First-principles data

alpha-GaN, (Fe<sub>Ga</sub> + Li<sub>Ga</sub>) complex, spin-5/2 center with charge 0 and roughly C1 symmetry / PBEsol on HSE06 geometries (remark: the ground state is unsure; may be spin-contaminated; not a gapped ground state in this method) / total spin population on the Fe atoms 3.21 electrons / total spin population on the Ga atoms 0.17 electrons / total spin population on the Li atoms 0.02 electrons / total spin population on the N atoms 1.59 electrons
ordered Hf<sub>0.5</sub>Zr<sub>0.5</sub>O<sub>2</sub> in Pc, (Mg<sub>Hf</sub> + V<sub>O</sub>) complex, polar orthorhombic phase, Hf and Zr in alternate (001) planes, charge +1, spin 1/2, on the O site with 2 Hf and 1 Zr at a mean 2.11 Å, about C1 symmetry, nucleus: Zr with 7 O at 2.10 to 2.22 Å, 2.15 Å from the atom with the most spin / HSE06 (remark: this charge is never the stable one; the isotropic part is numerically unsure by about 3 MHz; the isotropic part lacks core polarization) / isotropic component of the ⁹¹Zr hyperfine tensor 12.8 MHz
amorphous In-Ga-Zn oxide (In:Ga:Zn = 1:2:1), In atom (bonded to 4 O; to 5 O without the defect; 3.11 Å from the defect) at interstitial H (charge -1; as a hydroxyl; nearest metals Ga at 2.4 Å, Ga at 2.5 Å, In at 3.1 Å, Ga at 3.3 Å and Ga at 3.3 Å) / LAK on r2SCAN geometries (remark: such values missed their lab check, which had only other elements; a learned potential made the glass; metals trap two of the electrons, and in HSE06 such forms are almost never as stable as charge +1; includes a lasting rearrangement of the glass) / quadrupole coupling constant C_Q of ¹¹⁵In 344 MHz
TS for gas-phase protolytic ligand exchange between Ga(CH<sub>3</sub>)<sub>3</sub> and HN(CH<sub>3</sub>)<sub>2</sub> forming Ga(N(CH<sub>3</sub>)<sub>2</sub>)(CH<sub>3</sub>)<sub>2</sub> with release of CH<sub>4</sub>, singlet-state reaction / ωB97X-D3(BJ) / forming H–C bond length 1.40 Å / MBO(H···C) for the bond being formed 0.51